DFT results

Compound	Space group	Method	Mixing energy relative to BeZn₂Te₃ and BeZn₂Se₃ in the P3m1 structure [meV atom⁻¹]
BeZn₂TeSe₂	Cm	PBE0+SOC	17.47